DFT results

PtWSe₂Te₂ (Pm) / rev-vdW-DF2 / density of states within about 0.2 eV of the Fermi level: 0.419 states/eV per atom
HfTiSSe₃ (P3m1) / GGA-PBE (remark: doubtful) / density of states within about 0.2 eV of the Fermi level: 0.181 states/eV per atom
MoReS₄ (P6̄m2) / DFT-LDA / density of states within about 0.2 eV of the Fermi level: 0.552 states/eV per atom
Li₂TaOsO₆ (R3) / GGA-PBE / density of states within about 0.2 eV of the Fermi level: 0.269 states/eV per atom / spin polarisation near the Fermi level: 33.21 % / largest spin moment on one atom: 1.805 μB